Relaxed structures from a DFT study of Mo on Ga's site in Ga3AlP4 (P-43m)

They can include metastable forms and reference structures, such as a clean host or a free molecule. Learned potentials proposed many of the starting structures, and made any amorphous part.

A periodic cell (Al6Ga17MoP24, charge -3), relaxed in DD-RSH-CAM with forces of up to 0.11 eV/Å left:
48
Lattice="-5.4595 -5.4595 5.4595 -5.4595 5.4595 5.4595 -5.4595 0 -10.9189" pbc="T T T"
P -6.951 1.29 -6.717
Ga -8.191 -2.75 -5.47
Al -5.486 -0.016 -5.458
Ga -8.219 2.77 -5.453
Al -10.89 -5.428 -5.444
Al -10.94 -0.032 -5.413
P -9.578 -4.021 -4.094
P -6.834 -1.376 -4.086
P -9.579 1.371 -4.089
P -12.186 -1.445 -4.037
Ga -8.245 -0.034 -2.708
Ga -2.738 0.012 -2.746
Ga -10.934 2.721 -2.723
Mo -11.029 -2.917 -2.643
P -9.64 -1.461 -1.468
P -4.102 -1.369 -1.368
P -12.279 1.338 -1.385
P -6.811 1.368 -1.394
P -9.562 4.113 -1.371
Ga -8.223 -2.694 -0.065
Al -10.884 -0.048 -0.08
Al -5.457 0.025 -0.012
Ga -8.199 2.721 -0.032
P -9.557 -4.104 1.325
P -12.26 -1.359 1.341
P -6.831 -1.354 1.334
P -9.581 1.358 1.337
P -6.821 4.1 1.334
P -1.367 -1.348 1.356
P -4.085 1.355 1.352
Ga -10.903 -2.738 2.705
Ga -5.49 -2.743 2.724
Ga -13.675 0.016 2.657
Ga -8.181 0.038 2.703
Ga -2.766 -0.039 2.745
Ga -10.941 2.707 2.729
Ga -5.453 2.727 2.708
P -6.845 -4.101 4.103
P -4.144 -1.392 4.109
P -9.545 -1.347 4.073
P -12.297 1.338 4.092
P -6.797 1.36 4.085
Al -10.913 0.018 5.44
Ga -8.16 -2.674 5.483
Ga -8.177 2.726 5.451
P -9.563 1.371 6.816
Ga -8.149 -0.045 8.123
P -9.574 -1.343 9.54

A periodic cell (Al6Ga17MoP24, charge -1, net moment 2 μB), relaxed in DD-RSH-CAM:
48
Lattice="-5.4595 -5.4595 5.4595 -5.4595 5.4595 5.4595 -5.4595 0 -10.9189" pbc="T T T"
P -6.816 -1.333 -9.549
Ga -8.202 0.005 -8.158
P -6.9 1.353 -6.723
Al -10.904 -5.437 -5.459
Ga -8.148 -2.729 -5.501
Al -10.919 -0.02 -5.438
Al -5.465 0.006 -5.445
Ga -8.233 2.741 -5.416
P -9.512 -4.053 -4.155
P -12.217 -1.405 -4.068
P -6.815 -1.367 -4.092
P -9.581 1.356 -4.072
Ga -13.616 -0.026 -2.759
Mo -10.943 -2.86 -2.699
Ga -8.205 -0.021 -2.714
Ga -2.728 0.002 -2.731
Ga -10.918 2.735 -2.727
P -9.595 -1.403 -1.406
P -4.097 -1.36 -1.355
P -12.254 1.352 -1.387
P -6.815 1.37 -1.377
P -9.557 4.127 -1.371
Ga -8.196 -2.702 -0.021
Al -10.907 -0.026 -0.03
Al -5.461 0.015 0
Ga -8.193 2.74 -0.019
P -9.56 1.362 1.347
P -9.54 -4.094 1.354
P -12.268 -1.362 1.36
P -6.821 -1.354 1.359
P -4.091 1.364 1.357
P -6.816 4.101 1.353
Ga -10.903 -2.726 2.721
Ga -5.47 -2.733 2.734
Ga -13.646 0.021 2.69
Ga -8.183 0.017 2.727
Ga -10.919 2.724 2.733
Ga -5.451 2.734 2.728
P -6.833 -4.096 4.104
P -9.549 -1.352 4.095
P -4.111 -1.374 4.1
P -12.28 1.357 4.103
P -6.808 1.367 4.106
Ga -8.171 -2.697 5.474
Al -10.91 0.012 5.458
Ga -8.178 2.739 5.472
P -9.552 1.367 6.832
P -9.558 -1.352 9.556

A periodic cell (Al6Ga17MoP24, charge -1), relaxed in DD-RSH-CAM:
48
Lattice="-5.4595 -5.4595 5.4595 -5.4595 5.4595 5.4595 -5.4595 0 -10.9189" pbc="T T T"
Ga -8.185 -0.002 -8.163
P -9.562 -1.364 -6.805
P -6.813 1.375 -6.829
Ga -8.181 -2.747 -5.457
Al -5.475 0.003 -5.468
Ga -8.194 2.712 -5.461
P -9.564 -4.083 -4.087
P -12.265 -1.375 -4.078
P -6.813 -1.363 -4.095
P -9.563 1.355 -4.089
P -4.09 1.354 -4.108
Mo -10.919 -2.733 -2.73
Ga -5.467 -2.729 -2.718
Ga -8.188 -0.006 -2.715
Ga -2.725 0.003 -2.731
Ga -10.917 2.73 -2.728
P -9.575 -1.376 -1.38
P -4.098 -1.356 -1.356
P -12.271 1.356 -1.368
P -6.804 1.371 -1.367
P -9.554 4.101 -1.359
Ga -8.194 -2.713 -0.012
Al -16.361 0.005 0.012
Al -10.901 -0.001 -0.008
Al -5.46 0.004 0.005
Ga -8.187 2.731 -0.005
P -12.273 -1.364 1.349
P -6.82 -1.364 1.365
P -1.362 -1.36 1.362
P -9.56 1.372 1.37
P -4.09 1.351 1.356
P -6.812 4.101 1.356
Ga -10.909 -2.728 2.71
Ga -5.464 -2.727 2.747
Ga -13.65 -0.001 2.703
Ga -8.187 0.004 2.728
Ga -5.445 2.729 2.719
P -6.822 -4.104 4.107
P -9.555 -1.364 4.092
P -12.282 1.352 4.103
P -6.814 1.369 4.088
P -4.103 4.097 4.099
Ga -8.179 -2.712 5.467
Al -10.913 0.005 5.454
Al -5.474 -0.002 5.471
Ga -8.185 2.73 5.463
P -9.568 1.372 6.825
Ga -8.188 -0.004 8.176

A periodic cell (Al6Ga17MoP24, charge -2, net moment 3 μB), relaxed in DD-RSH-CAM with forces of up to 0.11 eV/Å left:
48
Lattice="-5.4595 -5.4595 5.4595 -5.4595 5.4595 5.4595 -5.4595 0 -10.9189" pbc="T T T"
P -6.817 -1.334 -9.537
Ga -8.193 0.019 -8.136
P -9.553 -1.385 -6.801
P -6.866 1.383 -6.775
Ga -8.151 -2.768 -5.479
Al -5.475 0.029 -5.479
Al -10.904 -5.42 -5.433
Al -10.928 -0.049 -5.428
Ga -8.229 2.705 -5.443
P -9.557 -4.025 -4.129
P -6.801 -1.368 -4.112
P -9.575 1.329 -4.072
Mo -10.921 -2.733 -2.683
Ga -5.459 -2.728 -2.73
Ga -8.184 -0.038 -2.708
Ga -2.733 -0.003 -2.733
Ga -10.92 2.715 -2.731
P -12.258 1.322 -1.393
P -6.804 1.382 -1.38
P -9.56 4.128 -1.386
P -9.501 -1.39 -1.32
P -4.097 -1.362 -1.347
Ga -8.153 -2.717 0.02
Al -10.897 -0.038 -0.028
Al -5.463 0.017 0.006
Ga -8.198 2.747 -0.032
P -12.29 -1.364 1.341
P -9.558 1.372 1.348
P -6.819 4.099 1.35
P -9.546 -4.1 1.354
P -6.794 -1.349 1.394
P -4.096 1.36 1.36
Ga -10.917 -2.713 2.696
Ga -13.665 0.043 2.664
Ga -8.183 0.025 2.73
Ga -5.452 2.734 2.73
Ga -5.46 -2.731 2.761
P -6.837 -4.109 4.1
P -9.575 -1.345 4.067
P -12.276 1.357 4.096
P -6.805 1.368 4.113
P -4.115 4.104 4.11
Ga -8.209 -2.713 5.439
Al -10.914 0.013 5.451
Ga -8.173 2.74 5.485
P -6.823 -1.436 6.788
P -9.562 1.369 6.834
Ga -8.169 -0.057 8.145

A periodic cell (Al6Ga17MoP24, charge -2, net moment 5 μB), relaxed in DD-RSH-CAM:
48
Lattice="-5.4595 -5.4595 5.4595 -5.4595 5.4595 5.4595 -5.4595 0 -10.9189" pbc="T T T"
P -6.827 -1.358 -9.546
Ga -8.203 -0.019 -8.143
P -9.577 -1.396 -6.788
P -6.87 1.298 -6.774
Al -5.479 -0.005 -5.471
Ga -8.195 2.694 -5.483
Ga -8.178 -2.767 -5.437
Al -10.933 -0.005 -5.44
P -9.514 -4.15 -4.14
P -6.81 -1.372 -4.078
P -9.561 1.36 -4.086
P -4.085 1.351 -4.116
Mo -10.918 -2.73 -2.712
Ga -5.468 -2.728 -2.705
Ga -8.187 -0.002 -2.711
Ga -2.727 0.004 -2.731
Ga -10.919 2.716 -2.729
P -12.274 1.357 -1.375
P -6.796 1.393 -1.374
P -9.55 4.103 -1.374
P -4.097 -1.352 -1.347
P -9.497 -1.307 -1.307
Ga -8.182 -2.701 -0.007
Al -16.354 -0.006 0.014
Al -10.902 -0.008 -0.02
Al -5.464 0.017 0.004
Ga -8.198 2.733 -0.008
P -12.261 -1.393 1.332
P -6.815 4.107 1.347
P -6.811 -1.345 1.384
P -4.084 1.347 1.356
P -9.574 1.38 1.374
Ga -10.897 -2.723 2.699
Ga -13.639 -0.014 2.68
Ga -8.185 0.032 2.732
Ga -5.442 2.734 2.703
Ga -5.48 -2.723 2.759
P -6.828 -4.109 4.117
P -9.566 -1.346 4.075
P -12.287 1.347 4.099
P -6.797 1.386 4.084
P -4.103 4.092 4.079
Ga -8.189 -2.699 5.463
Al -10.911 0.018 5.454
Ga -8.179 2.73 5.468
P -6.864 -1.317 6.769
P -9.58 1.389 6.835
Ga -8.181 -0.008 8.163

A periodic cell (Al6Ga17MoP24, net moment 3 μB), relaxed in DD-RSH-CAM:
48
Lattice="-5.4595 -5.4595 5.4595 -5.4595 5.4595 5.4595 -5.4595 0 -10.9189" pbc="T T T"
P -6.806 -1.338 -9.557
P -6.911 1.363 -6.714
Ga -8.12 -2.71 -5.527
Al -10.903 -0.014 -5.458
Al -5.457 0.006 -5.444
Ga -8.244 2.752 -5.398
P -9.47 -4.068 -4.193
P -12.235 -1.392 -4.088
P -6.799 -1.375 -4.095
P -9.577 1.35 -4.072
Mo -10.924 -2.863 -2.719
Ga -13.627 -0.022 -2.735
Ga -8.184 -0.02 -2.739
Ga -2.721 -0.006 -2.735
Ga -10.912 2.738 -2.733
P -9.574 -1.39 -1.39
P -4.085 -1.365 -1.358
P -12.244 1.35 -1.393
P -6.818 1.356 -1.375
P -9.557 4.121 -1.369
Ga -8.183 -2.732 -0.008
Al -10.913 -0.017 -0.014
Al -5.454 0.001 -0.009
Ga -8.188 2.733 -0.018
P -9.551 1.356 1.347
P -6.815 4.094 1.35
P -9.543 -4.097 1.361
P -12.267 -1.363 1.367
P -6.818 -1.357 1.352
P -4.091 1.36 1.351
Ga -10.904 -2.731 2.73
Ga -5.457 -2.735 2.718
Ga -13.637 0.011 2.716
Ga -8.179 0.006 2.726
Ga -2.734 0.005 2.733
Ga -10.902 2.719 2.733
Ga -5.455 2.725 2.72
P -6.817 -4.099 4.089
P -9.544 -1.356 4.098
P -4.097 -1.37 4.085
P -12.27 1.355 4.099
P -6.806 1.358 4.102
P -4.099 4.094 4.09
Ga -8.177 -2.731 5.454
Al -10.907 0.001 5.46
Ga -8.171 2.732 5.467
P -9.539 1.354 6.826
Al -10.904 0.013 10.903
